GaInO₄Zn (P2/m), zirconium replacing gallium (Zr_Ga), with its cations ordered, in its lowest form at each charge
functional: DD-r2SCAN
remark: not checked against measurements
V_rel (q = +1, EF = VBM): 11.7 Å3
ΔV_rel (q = +1, EF = EC): 15.4 Å3
∂E^f/∂ε_biax, (001) plane, tensile ε > 0, q = +1, EF = VBM: 33 meV/%
strain derivative of the defect formation energy under uniaxial tension along [100], charge state +1, Fermi level at the VBM: 12 meV/%

Cl-for-Ni substitution at the Σ7 [-111] (321) symmetrical tilt GB of NiAl (CsCl prototype), 1.09 solute atoms per nm²
functional: GGA-PBEsol
remark: not checked against measurements
segregation energy from the same sort of site in bulk NiAl (negative if bound) at the most stable site: -1.19 eV